Computed values

rev-vdW-DF2 run on bare Ag(111), ordered monolayer of the phosphonic acid C12H11O3P (R-PO(OH)2 → RPO3H* + ½ H2, R = biphenyl-4-yl), 3.97 molecules per nm², 2 per cell (remark: not checked against measurements) finished: average reaction energy per adsorbate (uncoated surface and gas as reference, negative = favourable) = -1.72 eV, monolayer formation energy per unit area from the uncoated surface and the gas (negative if favourable) = -6.8 eV/nm², WF of the uncoated surface = 4.80 eV
HSE06 on r²SCAN geometries run on amorphous indium gallium zinc oxide with an atomic ratio of In:Ga:Zn = 2:1:2, O atom (bonded to 2 In and 1 Zn; to 2 In and 2 Zn without the defect; 1.57 Å from the defect) at interstitial H (charge -1; as a hydroxyl; nearest metals Zn at 2.6 Å, In at 2.6 Å, In at 2.9 Å, In at 2.9 Å and In at 3.0 Å) (remark: such values missed their lab check; a learned potential made the glass; it may ionize in a larger cell; metals trap two of the electrons, and in HSE06 such forms are almost never as stable as charge +1) finished: ¹⁷O quadrupole coupling C_Q (eQV_zz/h) = 2.74 MHz
G0W0@r²SCAN + r²SCAN relaxation energies run on Al7BN8 (Cm, No. 8), K_i center, ordered alloy (remark: a lower state may be missing; the guest may have taken a host atom's site; the carriers may be the host's own; the host's gap may be too narrow; not converged with the cell's size; not checked against measurements) finished: (+1/0) CTL above the VBM = 4.12 eV
optB86b-vdW run on MoS2 monolayer on a polar single-layer CuBiP2S6 substrate, 2×2 on 1×1 supercell, polar layer strained to match, polarization pointing away from MoS2, which sits on the Cu-free side (remark: not checked against measurements; this method probably binds layers somewhat too strongly) finished: layer-layer binding energy = 19.82 meV Å⁻²
r²SCAN+rVV10//rev-vdW-DF2 run on atomic I on TaSi2(10-12), Si termination, precovered by 11.8 Si per nm², periodic surface cell of 1.53 square nanometres (remark: the same calculation in rev-vdW-DF2 missed its lab check on clean surfaces; the surface itself rearranges) finished: change in E_ads with respect to the pristine surface (positive = less strongly bound) = 0.10 eV
r2SCAN run on hydrogen interstitial defect in amorphous In-Si-Zn oxide of metal composition In:Si:Zn = 3:1:2, average of O sites with first-shell composition Si1Zn2 (remark: a learned potential made the glass; not checked against measurements) finished: energy relative to the mean O site, charge state +1 = 0.10 eV
r²SCAN+rVV10 run on In_3/m-HfO2(-111) with 2.3 terminal OH/nm² and 2.3 bridging OH/nm², without surface reaction (remark: this method missed its lab check) finished: heaped or upright form energy, taken relative to the flat-lying form = 0.34 eV
rev-vdW-DF2 run on α-cristobalite SiO2(101) with a single-silanol density of 4.9 nm⁻², band of the O-H stretch of hydrogen-bonded OH bonded to Si (the lower in wavenumber of 2 such; one mode per cell) at the reacting site after the step O-H* + RuCpEt(CO)2 → O-Ru(C5H5)(CO)2* + C2H6, slab model with a cell area of 1.6 nm² (remark: the product may have lower forms) finished: average interatomic distance in the bonds that stretch = 0.993 Å
r2SCAN run on a-InGaO (In:Ga = 1:2), O atom (bonded to 1 In and 2 Ga; 3.56 Å from the defect) at an O vacancy holding two H (charge +2; as one H on metal and a hydroxyl; the missing O was bonded to 2 In and 1 Ga; nearest metals Ga at 1.9 Å, In at 2.3 Å, In at 2.4 Å, In at 3.4 Å and Ga at 3.5 Å) (remark: such values missed their lab check; a learned potential made the glass; includes a lasting rearrangement of the glass) finished: ¹⁷O quadrupole coupling C_Q (eQV_zz/h) = 5.43 MHz, quadrupolar asymmetry = 0.32
RPBE//r²SCAN+rVV10 run on otherwise clean InAs(110), reaction PH2* + H* → PH* + H2(g) (elimination from an adsorbed fragment; the group's H leaves with the other site's H, and its P atom bonds to that site) at two bonded surface atoms (In-PH2 and As-H), 1.57 nm² cell (remark: not checked against measurements; the surface rearranged as it relaxed) finished: reaction energy including product desorption = 0.57 eV, ΔE_rxn (adsorbed products, before desorption) = 0.63 eV, desorption energy of the gaseous product = -0.06 eV
transition-state theory on r²SCAN+rVV10 run on Cl-covered Ge(110), reaction SiH4(g) + Cl* → SiH3* + HCl(g) (exchange with a surface group; the two bonds swap partners) at a surface Ge atom, 1.36 nm² cell (remark: not checked against measurements; includes the strain of a crowded layer) finished: log rate (base 10, s⁻¹ per free site) with the gas at 1 Torr as the initial state, at 300 °C = -18.4, log rate (base 10, s⁻¹ per free site) with the gas at 1 Torr as the initial state, at 400 °C = -15.3, log rate (base 10, s⁻¹ per free site) with the gas at 1 Torr as the initial state, at 500 °C = -12.9, log k (base 10, s⁻¹) referenced to the adsorbed state, T = 300 °C = -11.8
optB86b-vdW on r²SCAN geometries run on MoSi2 (I4/mmm, No. 139), Ir_Si center, rich limits from the elemental reference phases or the onset of spontaneous vacancy formation, neglecting secondary compound phases (remark: not checked against measurements; may not be converged with the cell's size) finished: dissolution energy of Ir from bulk Ir (Mo-rich) = 2.23 eV, dissolution energy of Ir from bulk Ir (Si-rich) = 2.92 eV
r²SCAN+rVV10 run on isolated Sb adatom at a close-packed step edge of Au(100) (remark: not checked against measurements) finished: ΔE_ads at the bottom of the step, from the free atom (negative for exothermic adsorption) = -3.773 eV
HSE06 run on GaN, Cd_Ga–Cd_Ga complex, total magnetic moment 1 μB for q = -1 and 0 μB for q = -2 (remark: the pair isn't bound at some charges; from an extrapolated curve; such barriers missed their lab check, and real ones can be far lower) finished: classical thermal barrier for hole capture from the 1D configuration-coordinate model, starting charge state -2 = 0.89 eV
RPBE//r²SCAN+rVV10 run on pristine Pd(111) surface, reaction H2 → H* + H* (dissociative adsorption), 1.05 nm² simulation cell (remark: r2SCAN+rVV10 missed its lab check on barriers; its electronic state is in doubt) finished: activation barrier from the adsorbed state = 0.05 eV, relative energy of the transition state (zero = separated reactants) = 0.09 eV, reverse barrier height Eb,rev = 0.84 eV, max(Ej − Ei) over all states i and later states j of the reaction path = 0.09 eV
ωB97M-V/SMD//B3LYP-D4 run on the aqueous oxidation of the Ge-Ge bond of Ge(GeH3)3-GeH3 (a cluster model of germanium) by H2SO5, 3 further explicit waters, etchant at 1 mol/L, its parts already together, one-step oxidation (remark: this method missed its lab check) finished: electronic energy of the reactant complex relative to the isolated reactants = -29.3 kJ/mol, E_elec(PC) rel. to isolated reactants = -403.5 kJ/mol
HSE06 run on ordered ZnSe0.25S0.75 (P-43m, No. 215), Si_i center, ordered alloy finished: Si–S nearest-neighbour bond length for charge +2 = 2.25 Å, Si–S nearest-neighbour bond length for charge 0 = 2.06 Å, Si–S nearest-neighbour bond length for charge -1 = 2.14 Å
rev-vdW-DF2 run on F-precovered (15.4 atoms/nm²), Si-terminated C54-TiSi2(111) with adsorbed HF, periodic surface cell of 1.36 square nanometres (remark: this method missed its lab check on clean surfaces; the surface itself rearranges; the layer rearranges into a lower form than its reference; the layer has a lower arrangement that the search missed; may include a further rebuilding of the surface) finished: binding energy to the surface (negative if bound) = -0.33 eV, change in E_ads with respect to the pristine surface (positive = less strongly bound) = -0.12 eV
r²SCAN+rVV10 run on one Nb atom on free-standing monolayer 1T-SnS2 with one S vacancy in the upper face, where it lands from below (remark: this method missed its lab check) finished: z − z_mid, with z_mid the mid-plane of the sheet = -2.20 Å
r²SCAN on r²SCAN+rVV10 geometries run on Al2SiO5 with an amorphous structure, reaction Si-O + HCl → Si-Cl + H-O of one molecule with one Si-O bond, at a typical Si–O–Si linkage of 144°, breaking bond 1.61 Å, target Si bonded to 4 O, leaving O to 2 Si (remark: the same calculation in r2SCAN+rVV10 missed its lab check on reaction energies; a learned potential made the glass; other bonds change too; the search is unsure in glasses with a metal; includes a lasting rearrangement of the glass) finished: reaction energy relative to the gas-phase molecule and the pristine glass (negative = exothermic) = 2.32 eV
PBEsol (partly with r²SCAN force constants) + T-matrix and Boltzmann transport run on alpha-Al2O3 (R-3c), S on O's site, charge +4, S relaxed off the site, like an interstitial beside a vacancy, no free-carrier scattering, 1e20 defects/cm³, averaged over directions (remark: the same calculation in r2SCAN missed its lab check on dopants that give free carriers; the defect's scattering is probably a little low) finished: 200 K lattice thermal conductivity = 34.2 W/(m·K), 400 K lattice thermal conductivity = 17.6 W/(m·K), 600 K lattice thermal conductivity = 12.6 W/(m·K)
r2SCAN run on a-GaZnO (Ga:Zn = 2:1), O atom (bonded to 2 Ga and 1 Zn; 2.77 Å from the defect) at interstitial H (charge -1; as a hydroxyl; nearest metals Zn at 2.3 Å, Ga at 2.4 Å, Zn at 2.9 Å, Ga at 2.9 Å and Ga at 3.1 Å) (remark: not checked against measurements; a learned potential made the glass; metals trap two of the electrons; includes a lasting rearrangement of the glass; without the cell's charged background, about 0.2 eV higher per unit of positive charge; with the core hole its sign may differ) finished: initial-state ΔBE(O 1s) vs. the O mean in the defect-free film = -0.24 eV, initial-state O 1s core-level binding energy shift relative to the same atom in the defect-free structure = -0.28 eV
ωB97M-V/SMD//B3LYP-D4 run on aqueous Mo-O scission with H2PO4⁻ as the etching species (MoO2(OH)-OMoO2OH cluster for MoO3), 3 additional explicit waters, etchant concentration 1 mol L⁻¹, via initial coordination of the entering ligand to the metal, not the lowest route located (remark: this method missed its lab check; the vibrations don't confirm a saddle; the metal has fewer neighbors than in many solids, so may react far more easily than its film; the metal may hold too few waters; ωB97M-V's barriers on metals are below measured ones; forms with a further bridge, which can be much lower, were left out) finished: maximum Gibbs energy rise from the reactants or any minimum to a later transition state at 25 °C = 34.9 kJ/mol
LAK on r²SCAN geometries run on amorphous indium gallium zinc oxide with an atomic ratio of In:Ga:Zn = 2:1:3, In atom (with a share of the trapped electrons; neighbours O at 2.06, 2.18 and 2.19 Å; nearest metal In at 2.74 Å; 4.54 Å from the defect) at interstitial H (charge -1; as a hydroxyl; nearest metals Zn at 2.4 Å, Zn at 2.5 Å, Ga at 2.5 Å, In at 2.8 Å and Ga at 3.0 Å) (remark: such values missed their lab check, which had only other elements; a learned potential made the glass; metals trap two of the electrons, and in HSE06 such forms are almost never as stable as charge +1; includes a lasting rearrangement of the glass) finished: ¹¹⁵In NMR quadrupolar coupling parameter C_Q = -342 MHz, quadrupolar asymmetry = 0.87